DFT results

We ran r2SCAN on neutral silicon on the zirconium site (SiZr) (site 2 of 2) in Zr<sub>2</sub>GeSiO<sub>8</sub> [I-4, #82] (24 atoms per supercell) and found that its calculated largest gap near E<sub>F</sub> is 3.345 eV and its calculated occupied-unoccupied gap is 3.345 eV. We ran HSE06@PBE on a neutral oxygen vacancy defect (VO) (site 5 of 6) in Hf<sub>3</sub>ZrO<sub>8</sub> [Amm2, #38] (24 atoms per supercell) and found that its calculated largest gap near E<sub>F</sub> is 3.669 eV and its calculated occupied-unoccupied gap is 2.245 eV. We ran RPBE on Si substituting for As (next to 2 Al and 2 Ga) in Ga2AlAs3 [Imm2] (16.7% Si) and found that its calculated largest gap near E<sub>F</sub> is 0.575 eV and its calculated occupied-unoccupied gap is 0.000 eV. When t-HfO<sub>2</sub> (with +0.75% equibiaxial strain applied parallel to (001)) is calculated with r2SCAN+rVV10, the calculated largest gap near E<sub>F</sub> is 5.085 eV and the calculated occupied-unoccupied gap is 5.085 eV. Measurements on unstrained HfO2 (amorphous) find a band gap of 5.7 eV (electron energy loss spectroscopy).